HSE06 on r²SCAN geometries predicts that a Ga atom (with a share of the trapped electrons; neighbours O at 1.87, 1.91, 1.96 and 1.99 Å; nearest metal Ga at 2.64 Å; 1.67 Å from the defect) at an O vacancy (charge 0; the missing O was bonded to 3 Ga; nearest metals Ga at 1.7 Å, Ga at 1.7 Å, Ga at 2.1 Å, Ga at 3.1 Å and Ga at 3.2 Å) in amorphous Ga2O3 (remark: such values missed their lab check; a learned potential made the glass) has a quadrupole coupling C_Q of ⁷¹Ga of 24.7 MHz and a field-gradient asymmetry η of 0.78.
HSE06 on r²SCAN geometries predicts that a Ga atom (bonded to 6 O; to 5 O without the defect; 3.96 Å from the defect) at interstitial H (charge -1; as H on metal; nearest metals Ga at 1.6 Å, Ga at 2.3 Å, Ga at 2.6 Å, Ga at 3.0 Å and Ga at 3.2 Å) in amorphous gallium zinc oxide with an atomic Ga:Zn ratio of 5:1 (remark: such values missed their lab check; a learned potential made the glass; usually not the lowest form at this charge) has a quadrupole coupling C_Q of ⁷¹Ga of -18.8 MHz.
r2SCAN meta-GGA gives a Ga atom (bonded to 4 O; 3.76 Å from the defect) at an O vacancy (charge +2; the missing O was bonded to 1 In, 1 Ga and 1 Zn; nearest metals Zn at 1.7 Å, Ga at 1.9 Å, In at 2.3 Å, Ga at 3.5 Å and Ga at 3.8 Å) in amorphous In-Ga-Zn oxide (In:Ga:Zn = 2:3:1) (remark: such values missed their lab check; a learned potential made the glass) a quadrupole coupling C_Q of ⁷¹Ga of -14.2 MHz and a field-gradient asymmetry η of 0.74.
LAK on r²SCAN geometries predicts that a Ga atom (bonded to 5 O; 3.85 Å from the defect) at an O vacancy with one H 4.3 Å away (charge +1; as H on metal; the missing O was bonded to 1 In and 2 Ga; the metals nearest to the vacant site are Ga at 1.9 Å, In at 2.0 Å, Ga at 2.3 Å, In at 2.9 Å and Ga at 3.5 Å) in amorphous indium gallium oxide with an atomic In:Ga ratio of 1:2 (remark: such values missed their lab check; a learned potential made the glass) has a quadrupole coupling C_Q of ⁷¹Ga of -17.2 MHz.
LAK on r²SCAN geometries predicts that a Ga atom (bonded to 5 O at 1.88 to 2.06 Å) in a-In–Ga–Zn–O with cation ratio In:Ga:Zn = 1:4:1 (defect-free, quenched sample 3) (remark: such values missed their lab check; a learned potential made the glass) has a quadrupole coupling C_Q of ⁷¹Ga of -18.8 MHz.
r²SCAN with semicore states predicts that a Ga atom (bonded to 4 O at 1.79 to 1.90 Å) in a-In–Ga–Zn–O with cation ratio In:Ga:Zn = 1:3:2 (defect-free, quenched sample 8) (remark: such values missed their lab check; a learned potential made the glass) has a quadrupole coupling C_Q of ⁷¹Ga of -23.4 MHz.
LAK on r²SCAN geometries gives a Ga atom (bonded to 4 O at 1.79 to 1.87 Å) in amorphous indium gallium oxide with an atomic In:Ga ratio of 1:5 (defect-free, quenched sample 8) (remark: such values missed their lab check; a learned potential made the glass) a quadrupole coupling C_Q of ⁷¹Ga of -26.8 MHz.
r²SCAN with semicore states gives a Ga atom (bonded to 5 O at 1.84 to 2.10 Å) in amorphous gallium zinc oxide with an atomic Ga:Zn ratio of 2:1 (defect-free, quenched sample 8) (remark: such values missed their lab check; a learned potential made the glass) a quadrupole coupling C_Q of ⁷¹Ga of -20.0 MHz.
r²SCAN with semicore states gives a Ga atom (bonded to 6 O at 1.91 to 2.16 Å) in a-In–Ga–Zn–O with cation ratio In:Ga:Zn = 3:2:1 (defect-free, quenched sample 5) (remark: such values missed their lab check; a learned potential made the glass) a quadrupole coupling C_Q of ⁷¹Ga of 17.3 MHz.
r2SCAN meta-GGA gives a Ga atom (bonded to 4 O; 3.36 Å from the defect) at an O vacancy with one H 2.5 Å away (charge -1; as H on metal; the missing O was bonded to 1 In and 2 Zn; the metals nearest to the vacant site are Zn at 1.2 Å, In at 1.9 Å, Zn at 2.8 Å, Ga at 3.1 Å and Ga at 3.4 Å) in low-density a-InGaZnO4 (ρ = 5.24 g/cm³) (remark: such values missed their lab check; a learned potential made the glass; metals trap two of the electrons, and in HSE06 such forms are almost never as stable as charge +1) a quadrupole coupling C_Q of ⁷¹Ga of 7.4 MHz and a field-gradient asymmetry η of 0.83.
LAK on r²SCAN geometries predicts that a Ga atom (bonded to 5 O at 1.88 to 1.97 Å) in amorphous indium gallium oxide with an atomic In:Ga ratio of 1:1 (defect-free, quenched sample 7) (remark: such values missed their lab check; a learned potential made the glass) has a quadrupole coupling C_Q of ⁷¹Ga of 12.8 MHz.
LAK on r²SCAN geometries predicts that a Ga atom (bonded to 4 O; 3.38 Å from the defect) at interstitial H (charge +1; as a hydroxyl; nearest metals Zn at 2.4 Å, Ga at 2.4 Å, In at 2.6 Å, In at 2.6 Å and In at 2.7 Å) in a-In–Ga–Zn–O with cation ratio In:Ga:Zn = 1:2:1 (remark: such values missed their lab check; a learned potential made the glass) has a quadrupole coupling C_Q of ⁷¹Ga of 17.0 MHz.